At the optB88-vdW level, TiSn2Se6 (No. 12) (using the ZrSn2Se6 cell parameters) shows a density of states within about 0.2 eV of the Fermi level of 0.326 states/eV per atom. At the r2SCAN meta-GGA level, MgLaAg2 (No. 166) shows a density of states within about 0.2 eV of the Fermi level of 0.771 states/eV per atom, a mean Fermi velocity of 4.666 10⁵ m/s, a Drude plasma energy (mean over directions) of 4.930 eV, a Drude plasma energy (in the basal plane) of 5.492 eV, a Drude plasma energy (along c) of 3.549 eV and a resistivity times mean free path, ρλ (mean over directions) of 11.61 10⁻¹⁶ Ω m². At the MS-B86bl level, Lu3GaAlN5 (I4mm) (on the lattice of Sc3GaAlN5) shows a density of states within about 0.2 eV of the Fermi level of 0.013 states/eV per atom. According to r2SCAN+rVV10, Au3AgCu2 (No. 123) has a density of states within about 0.2 eV of the Fermi level of 0.267 states/eV per atom. According to DFT-LDA, NiAs-type AuSn has a density of states within about 0.2 eV of the Fermi level of 0.328 states/eV per atom and a mean Fermi velocity of 11.43 10⁵ m/s. According to r2SCAN-L, Ta2Se (No. 129) (uniaxially strained by +1.6% along [100]) has a density of states within about 0.2 eV of the Fermi level of 0.600 states/eV per atom. At the LDA (VWN) level, Sc3As2S (No. 71) ((100) plane strained biaxially by -3%) (remark: doubtful: the average over energy may be far from the value at the Fermi level itself, and can even change the other way) shows a density of states within about 0.2 eV of the Fermi level of 0.304 states/eV per atom. According to HSEsol, Ni3Sn (P63/mmc) has a density of states within about 0.2 eV of the Fermi level of 0.325 states/eV per atom.